Calculated properties

r²SCAN gives an O atom (bonded to 2 In and 1 Ga; to 3 In and 1 Ga without the defect; 3.29 Å from the defect) at an O vacancy holding two H (charge +2; as one H on metal and a hydroxyl; the missing O was bonded to 2 In and 1 Ga; nearest metals Ga at 1.7 Å, In at 2.0 Å, In at 2.4 Å, Ga at 3.3 Å and Zn at 3.8 Å) in amorphous InGaZnO4 of low density (4.75 g/cm³) (remark: not checked against measurements; a learned potential made the glass; without the cell's charged background, about 0.2 eV higher per unit of positive charge; with the core hole its sign may differ) an initial-state contribution to the O 1s binding energy shift from the average over O atoms in the defect-free film of 0.38 eV and an initial-state contribution to the O 1s binding energy shift, referenced to the same atom with no defect present of -0.03 eV.